Simulation summary

Cu2In2Se3S (space group C2, monoclinic), (110) surface, Cu-terminated, with Se beneath, from the bulk band edges by r2SCAN => ionization energy 5.12 eV
SrO3 (space group Aea2, orthorhombic), H at an interstitial site by r²SCAN with HSE06 band edges => E(0/-1) - E_VBM 0.80 eV, E_CBM - E(0/-1) 3.68 eV
2H-MoS2 (space group P63/mmc), Cl on S's site next to a vacancy of S by HSE06 => E(0/-1) - E_VBM 0.89 eV, E_CBM - E(0/-1) 0.55 eV
B4 ZnO, Ag substituting for Zn neighboring S substituting for O by PBE0 (remark: the host may rearrange around S_O(+2)) => binding energy for Ag_Zn (q = +1) + S_O (q = +2) ⇌ (Ag_Zn-S_O) (q = +3) (positive means attraction) 2.41 eV
InTaOBr2Cl2 (space group C2, monoclinic) by r²SCAN+rVV10 => calculated bandgap 1.49 eV
La3AlVS7 (space group P6_3, hexagonal), (10-10) surface, S-terminated, with S and La beneath by r2SCAN => surface energy σ 0.81 J/m^2
HfZrO4 (space group Pc, monoclinic), Ga substituting for Hf neighboring Ti substituting for Hf, ordered alloy phase by PBE0 (remark: the host may rearrange around Ga_Hf–Ti_Hf(+2); the host may rearrange around Ga_Hf(+1)) => binding energy for Ga_Hf (q = +1) + Ti_Hf (q = +1) ⇌ (Ga_Hf-Ti_Hf) (q = +2) (positive means attraction) 0.24 eV
Ca2Al2O5 (space group Ima2), self-trapped electron by r2SCAN (remark: the carrier may be free) => EST 0.49 eV, level position below the CBM 2.31 eV, structural distortion energy ΔE_dist 1.82 eV